Calculated properties

crystal	symmetry	functional	remark	ΔEf [eV atom⁻¹]
hexagonal Ba4Nb2O9	No. 176	LDA	doubtful: it includes the strain energy of another functional's geometry	-3.21
cubic In3P2O8	No. 220	r²SCAN	-	-2.09
rhombohedral CdInSbS	No. 160	MACE-MPA-0+D3(BJ) (machine-learned potential)	-	-0.32
monoclinic Ag4TeSe3S2	No. 8	PET-OMat-S (machine-learned potential)	-	-0.01
La3Ga6SiGe5	R3	r2SCAN+D3(BJ)+SOC	doubtful: it includes the strain energy of another functional's geometry	-0.49
trigonal Cu4Ga3AlO8	No. 164	optPBE-vdW	-	-1.69
orthorhombic NaLiTe	No. 62	PBEsol	-	-0.98
rhombohedral NiPd7Al8	No. 146	MACE-MPA-0 (machine-learned potential)	-	-0.87
monoclinic Mg4Ga2BiSbN8	No. 6	WC	doubtful: it includes the strain energy of another functional's geometry	-0.33
gamma-TaNO	-	MACE-MPA-0 (machine-learned potential)	-	-2.04
Pt2Sn5	R-3m	r2SCAN+SOC	doubtful: it includes the strain energy of another functional's geometry	-0.29
SrTiIr	P4/nmm	PBEsol	-	-0.48
trigonal Hg3Mg6SeS5Te3	No. 157	r²SCAN	-	-1.02
cubic Ti2MoAu	No. 225	TM	doubtful: it includes the strain energy of another functional's geometry	-0.26
Mg2Al3GaS4Se4	P1	HSE06	-	-1.17
IrN2	P21/c	TPSS	doubtful: it includes the strain energy of another functional's geometry	0.49
cubic Sc3VIr12	No. 229	PBEsol	-	-0.57
orthorhombic Zr8Sn2C4SbAs	No. 44	r²SCAN	-	-0.97
BeHgPb2S4	P-42m	PBEsol	-	-0.37
TaNb3Cr3	P6mm	r²SCAN	-	0.14
monoclinic RbSc5Te2Se6	No. 8	r²SCAN	-	-1.83
W5RuIr4	P4/mmm	SG4	doubtful: it includes the strain energy of another functional's geometry	-0.22
monoclinic TiSn3S3Se5	No. 6	rVV10	-	-0.55
rhombohedral In6Sn	No. 148	HSE06	doubtful: it includes the strain energy of another functional's geometry	0.04
rhombohedral Al5P2As2Sb	No. 160	HSE06	-	-0.55
tetragonal FeSn4	No. 124	PBEsol	-	-0.03
orthorhombic Rb2NiS2	No. 71	r²SCAN	-	-1.01
LaH2Cl	R-3m	rVV10	-	-1.34
monoclinic Rb2Cu2HfTe4	No. 12	TM	doubtful: it includes the strain energy of another functional's geometry	-0.71
tetragonal HfAgZn	No. 107	PET-OMAD-S (machine-learned potential)	-	-0.12
tetragonal MnPd8	No. 139	HSE06	doubtful: it includes the strain energy of another functional's geometry	-0.28
gamma-magnesium orthogermanate	-	r²SCAN	-	-2.62